{"compound": "P4SO6", "space_group": "P21/c", "system": "at 1 GPa", "method": "rVV10", "orientationally averaged effective hole mass (harmonic average) [m_e]": 0.848}
{"compound": "AlFSe", "space_group": "P-1, No. 2", "method": "optPBE-vdW", "bulk modulus K [GPa]": 25}